r2SCAN run on Ga3Pt4Sr2As in C222, point defect Pt_i×, supercell of 30 atoms finished: max. displacement of host atoms = 0.478 angstrom